When a surface O atom (bonded to Ti; accepting an H bond from O; 0.4 Å below the adsorbate-free surface's top heavy atom) beside reacted Ti(NMe2)4 (turned into C8H25N4Ti (with H from the slab, on O)) on anatase TiO<sub>2</sub>(001) hydroxylated to 4.7 terminal OH groups/nm² (coverage = 0.78/nm2) is calculated with r²SCAN+rVV10 (remark: the real surface's full reconstruction is left out; other products may be lower), the O–Ti bond length is 1.69 angstrom and the H···A contact length of the accepted hydrogen bond (D = O) is 1.39 angstrom.